{"formula": "Na4Hf3Ti9N16", "sg": "Pm", "case": "(001) surface", "xc": "DFT-r2SCAN", "surface energy [J/m²]": 1.06}
{"formula": "(102) CuBe2GaSe4 surface", "sg": "I-4, no. 82", "xc": "DFT-r2SCAN", "surface energy [J/m²]": 0.49}
{"formula": "(001) CaTi4O6 surface", "sg": "Cmcm, no. 63", "xc": "DFT-r2SCAN", "surface energy [J/m²]": 1.36}
{"formula": "(213) MnNi3Pt4 surface", "sg": "I4/mmm, no. 139", "xc": "DFT-r2SCAN", "surface energy [J/m²]": 1.98}
{"formula": "(100) Mn4GeP surface", "sg": "Pnma, no. 62", "xc": "DFT-r2SCAN", "surface energy [J/m²]": 1.57}
{"formula": "(001) Ba2La3Al2O9 surface", "sg": "I4/mmm, no. 139", "xc": "DFT-r2SCAN", "surface energy [J/m²]": 0.29}
{"formula": "YZnWO5", "sg": "Pbam", "case": "(100) surface", "xc": "DFT-r2SCAN", "surface energy [J/m²]": 0.82}
{"formula": "(0001) AgHgAl surface", "sg": "P-3m1, no. 164", "xc": "DFT-r2SCAN", "surface energy [J/m²]": 0.37}
{"formula": "(100) ZrTaIr2GeSb surface", "sg": "P-4m2, no. 115", "xc": "DFT-r2SCAN", "surface energy [J/m²]": 2.09}
{"formula": "(101) TiGe2O6 surface", "sg": "P42/mnm, no. 136", "xc": "DFT-r2SCAN", "surface energy [J/m²]": 1.03}
{"formula": "(111) SrNd2Os3Si9 surface", "sg": "Fmm2, no. 42", "xc": "DFT-r2SCAN", "surface energy [J/m²]": 1.47}
{"formula": "(101) LiMnSe2 surface", "sg": "I-42d, no. 122", "case": "alternative termination", "xc": "DFT-r2SCAN", "surface energy [J/m²]": 0.44}
{"formula": "(001) Be11NiSe12 surface", "sg": "Fdd2, no. 43", "xc": "DFT-r2SCAN", "remark": "perhaps lowered by a distortion", "surface energy [J/m²]": 0.07}
{"formula": "PdIn14Ge6S28", "sg": "P-1", "case": "(100) surface", "xc": "DFT-r2SCAN", "surface energy [J/m²]": 0.28}
{"formula": "(110) Al4GeSb2Te surface", "sg": "I-42m, no. 121", "xc": "r2SCAN+rVV10", "surface energy [J/m²]": 0.78}
{"formula": "(40-1) BaTi3O7 surface", "sg": "C2/m, no. 12", "xc": "DFT-r2SCAN", "remark": "may be polar", "surface energy [J/m²]": 1.32}